Simulation summary

Formula	Symmetry	Case	Method	Remark	Lowest optical phonon frequency at Γ (imaginary shown as negative) [cm^-1]
ordered In₀.₆Al₀.₄P₀.₂Sb₀.₈	R3m	+3% isotropic strain within the (0001) plane	r2SCAN	-	29.45
Sn₃S₂Se₄	P3̄m1	+3% isotropic strain within the (0001) plane	PET-OMAD-S+D3(BJ) (machine-learned potential)	doubtful: it relaxed to a cell whose proportions differ from the given one's by over 8%	35.36
TaAuCu	P6̄m2	-	HSE06	-	72.50
Ag2SCl6	C2/m	-	HSE06	-	-36.60
NaIrS₂	P3̄m1	-	PBEsol	-	113.9
Hf2ZnN	P63/mmc	-	PBEsol	-	47.72
V₂Mn	I4/mmm	-1% isotropic strain within the (110) plane	HISS	-	269.2
fluorite-type CoSi₂	-	strained +4.5% in shear between [110] and [001]	HSE03	-	325.0